DFT results

crystal	system	theory	remark	transition-state energy (relative to the separated reactants) [eV]	activation barrier (from the adsorbed state) [eV]	shift of the transition-state energy by the inhibitor (inhibited less uninhibited surface, each at its best site) [eV]	reaction energy (from the separated reactants to the adsorbed products) [eV]	reaction energy (from the separated reactants to the separated products) [eV]
amorphous SiO2 with 4.1 OH per nm²	reaction O-H* + MoOF4 → O-MoOF3* + HF at a full inhibitor layer of (dimethylamino)trimethylsilane (bound by SiMe3(NMe2) + H* → SiC3H9* + C2H7N; 2.8 per nm²), less one molecule per cell,, 1.45 nm² cell	optB88-vdW//r2SCAN+rVV10	not checked against measurements; one patch of a glass that a learned potential made; the slab has a lower form	0.16	0.98	0.70	-0.57	0.09